Computed values

| Compound | Space group | Method | Calculated band gap [eV] |
|---|---|---|---|
| CaMg2La intermetallic | Immm, no. 71 | HISS | 0.00 |